Computed values

Q: What does r2SCAN give for a neutral gold-on-palladium antisite defect (site 1 of 3) in Pd5AuAg2 (Pbam, orthorhombic) (32-atom cell)?
A: The DOS within ~0.4 eV of EF is 0.787 states/eV per atom.

Q: What does PBEsol give for the (110) surface plane of LiMnF4 (P21/c, monoclinic) (8.5 Å film)?
A: The total magnetic moment per atom is 0.67 μ_B/atom.

Task: estimate the r2SCAN+SOC result for zinc on the gallium site in Zr4GaSb (P4/mcc, tetragonal) (1 in 4).
Answer: DOS within ~0.4 eV of EF 0.688 states/eV per atom

Task: estimate the vdW-DF3-opt2 result for the (10-10) surface of NaICl2 (P63/mmc) (7.6 Å film).
Answer: calculated minimum direct band gap 1.560 eV

Q: What does r2SCAN give for KReCl4F2 (I4/mmm, tetragonal)?
A: The mass per unit volume is 2.526 g/cc, the mean nearest-neighbor separation is 2.189 angstrom, the lattice parameter a is 7.726 angstrom, the c is 8.922 angstrom, the avg. NN distance (F) is 1.908 angstrom and the avg. NN distance (Cl) is 2.309 angstrom.

Q: What does HSE06 give for the (010) surface plane of MgAu3Zn4 (C2/m, monoclinic) (7.3 Å film)?
A: The calculated energy band gap is 0.00 eV.

Q: What does PBEsol+D3(BJ) give for ordered Zn0.2Cd0.8Se0.2S0.2Te0.6 (Cm, monoclinic)?
A: The calculated energy band gap is 0.21 eV.

Q: What does PBEsol give for ordered Zr0.5Ti0.5As (R3m, rhombohedral) (remark: without LO-TO splitting)?
A: The ω_max(Γ) is 301 cm⁻¹.

Task: estimate the HISS+SOC result for ordered ZrTe0.5Se0.5 (Amm2, orthorhombic).
Answer: DOS within ~0.4 eV of EF 0.297 states/eV per atom and ΔE_mix vs. P63/mmc ZrTe and P63/mmc ZrSe 44.07 meV per atom

Q: What does HSE06 give for Nb4CoNi5Al2 (Amm2, orthorhombic)?
A: The DOS within ~0.4 eV of EF is 0.851 states/eV per atom.

Task: estimate the mBEEF result for ZrTaC2 (Pmmn, orthorhombic).
Answer: heat of formation -0.80 eV per atom

Task: estimate the LDA result for InCrBF6 (P1, triclinic).
Answer: highest spin moment of any atom 3.889 μ_B

Task: estimate the r2SCAN+rVV10 result for the (001) surface plane of trirutile Cr2TeO6 (4.6 Å film) (remark: doubtful: it includes the strain energy of another functional's geometry).
Answer: surface energy 2.33 J/m2

Q: What does r2SCAN give for K2AuI2Br3 (P1)?
A: The ΔE_mix vs. C2/m K2AuI5 and C2/m K2AuBr5 is 0.081 meV per atom.

Q: What does rev-vdW-DF2 give for TlInCdGeSe4 (I222, orthorhombic) (remark: doubtful: the gap is so narrow that the bands may be inverted)?
A: The hole eff. mass (directional harmonic avg.) is 0.507 mₑ.

Task: estimate the HSEsol result for the (100) surface plane of Mo8Cr (I4/mmm, tetragonal) (9.3 Å film).
Answer: calculated energy band gap 0.00 eV